Simulation summary

r2SCAN predicts that a (110) slab of BeCu (Pm-3m) (17.0 Å thick slab, relaxed (1×1) surface cell, cleaved between planes 1.89 Å apart, both surfaces terminated by Cu and Be) has a work function of 5.12 eV.
r2SCAN gives a (100) slab of Ge (Fd-3m) (slab t = 19.9 Å, (1×1) relaxed, layer spacing at cut d = 1.42 Å) a work function of 4.57 eV. When Ge (cubic, Fd-3m) is measured, the work function is 4.8 eV (300 K).